Computed values

According to BLYP, gamma-TaNO has a formation enthalpy of -2.2 eV/atom.
According to PET-OMAD-S (machine-learned potential), CuInTe2 in I-42d (-0.5% biaxial strain in the (110) plane) has a ΔE vs. the undeformed cell of 0.387 meV per atom and an average in-plane stress (tensile positive) of -0.417 GPa.
According to HSE06+D3(BJ), zinc silicon nitride in R3m ((10-10)-plane biaxial strain: -1%) has a calculated energy gap of 2.1 eV.
According to AM05, TaIrNiAl in R3m has a calculated energy gap of 0.0 eV.